Within GGA-PBE, Li₂PtO₃ (space group C2/m, No. 12) is found to have a crystallographic density Dx of 7.40 g/cm³, a signed distance to the hull of all other phases (positive above) of -131 meV per atom and a cohesive energy of 4.36 eV per atom.
FrCsPdBr₄ (space group Pmmm, No. 47) was studied in r2SCAN+rVV10, where its magnetic moment per atom equals 0.00 Bohr magnetons per atom.
Within r²SCAN, KPt₂Si₂ (space group I4/mmm, No. 139) (NM calculation) is found to have a ΔHf of -0.54 eV per atom.
Within r²SCAN, As8P8Te4 (space group P-1) is found to have a ΔHf of 0.02 eV per atom.
Within r2SCAN+rVV10, FeTlAs (space group Pmm2, No. 25) is found to have a magnetic moment per atom of 0.00 Bohr magnetons per atom.
Within r²SCAN, Sr4Hg3Tl (space group P4/mmm) is found to have a volume of 31.8 Å³/atom.
MoSCl (space group F-43m, No. 216) was studied in HSE06+D3, where its volume equals 18.1 Å³/atom.
Within r2SCAN+U, Cr₅O₁₂ (space group Pbcn, No. 60) is found to have a calculated lowest direct bandgap of 1.89 eV.
Within r2SCAN+U, CrO (space group C2/m, No. 12) is found to have a volume of 11.7 Å³/atom.
Ni₅ZnGa₂ (space group Pmm2, No. 25) was studied in r²SCAN, where its magnetic moment per atom equals 0.00 Bohr magnetons per atom.
Within r2SCAN, on the structure from r2SCAN, of the electrons alone, at long wavelengths, chalcopyrite CuBSe₂ is found to have a n_r2SCAN of 2.974 and a Δn (r2SCAN) of 0.025.
Within r²SCAN, Na₃BiMg₂O₆ (space group C2/m, No. 12) is found to have a calculated lowest direct bandgap of 2.79 eV.